Simulation summary

silver cluster containing 3 atoms, supported on ruthenium(0001), before reaction with the surface / PBEsol (remark: the same calculation in r2SCAN+rVV10 missed its lab check; the heaped form may be barely stable, or a saddle) / energy of the heaped or upright form less the flat-lying form 1.40 eV
6-atom Ti cluster on bare TiN(111), ending in Ti, before reaction with the surface / PBEsol (remark: the same calculation in r2SCAN+rVV10 missed its lab check; a larger cell may hold a lower, longer shape; the slab's magnetism may be an artefact) / energy of the heaped or upright form less the flat-lying form 0.97 eV
a 6-atom Al cluster on bare α-Al2O3(0001), unreacted with the surface / r2SCAN+rVV10 (remark: this method missed its lab check; the flat form isn't level) / energy of the heaped or upright form less the flat-lying form -0.33 eV
Sb5 cluster adsorbed on monolayer MoS₂, before reaction with the surface / rev-vdW-DF2 (remark: the same calculation in r2SCAN+rVV10 missed its lab check) / energy of the heaped or upright form less the flat-lying form -0.79 eV
Cu_n (n = 3) on an α-cristobalite SiO₂(101) slab carrying 4.9 surface Si-CH₃ units per nm², before reaction with the surface / r2SCAN+rVV10 (remark: this method missed its lab check; the flat form isn't level) / energy of the heaped or upright form less the flat-lying form -0.30 eV
a 5-atom Ti cluster on W(110), unreacted with the surface / r2SCAN+rVV10 (remark: this method missed its lab check) / energy of the heaped or upright form less the flat-lying form 2.11 eV
In6/H-Si(111), with one H on every top Si atom, before reaction with the surface / r2SCAN+rVV10 (remark: this method missed its lab check; a larger cell may hold a lower, longer shape; the flat form may be barely stable, or a saddle) / energy of the heaped or upright form less the flat-lying form -0.59 eV
Ta_5 cluster on uncovered β-Mo₂N(001), before reaction with the surface / PBEsol (remark: the same calculation in r2SCAN+rVV10 missed its lab check; rests on an intact structure that is metastable against reacting with the surface) / energy of the heaped or upright form less the flat-lying form -0.08 eV